First-principles data

gas-phase reaction Co(MeCp)(cod) → Co(cod) + MeCp, cod: 1,5-cyclooctadiene
functional: PBE0-D3(BJ)
shortest Co-C bond length to the leaving ligand in the reactant: 2.053 angstrom
longest Co-C(leaving ligand) distance in the reactant geometry: 2.092 angstrom
sum of Wiberg-Mayer bond orders to the leaving ligand: 1.13
Bader fragment charge of the leaving ligand before dissociation: -0.30 e
unrelaxed electronic dissociation energy: 413 kJ/mol